{"compound": "IrVO4", "space_group": "I41md, tetragonal", "method": "r²SCAN+U", "formation energy [eV per atom]": -1.74}
{"compound": "Cs3K3Pd2PtC6", "space_group": "Cm, monoclinic", "system": "temperature: 300", "method": "r2SCAN meta-GGA", "lattice thermal conductivity in its best direction at 300 K by the Boltzmann equation in r2SCAN [W/(m K)]": 4.86, "mean lattice thermal conductivity with one isotope of each element at 300 K by the Boltzmann equation in r2SCAN [W/(m K)]": 2.12, "share of the heat-carrying phonons' scattering that is by four-phonon collisions at 300 K by the Boltzmann equation in r2SCAN [%]": 20.8, "free path beyond which half of the heat is carried at 300 K by the Boltzmann equation in r2SCAN [nm]": 7.7, "lattice thermal conductivity along a at 300 K by the Boltzmann equation in r2SCAN [W/(m K)]": 1.73, "lattice thermal conductivity along b at 300 K by the Boltzmann equation in r2SCAN [W/(m K)]": 0.71}